Computed values

α-AlF3(01-12) with one added AlF3 unit, ligand transfer F* + HCl → Cl* + HF, which hands Cl to the added Al atom (originally bonded to 5 F), 1.92 nm² cell
functional: r2SCAN+rVV10
Cl-Al separation at the saddle point (bond formed in the reaction): 2.40 Å
H-F separation at the saddle point (bond formed in the reaction): 1.18 Å
hydrogen-chlorine distance in the transition-state geometry, for the bond that breaks: 1.52 Å
fluorine-aluminum distance in the transition-state geometry, for the bond that breaks: 1.81 Å
lower bound on the imaginary frequency of the first-order saddle point: 323 cm⁻¹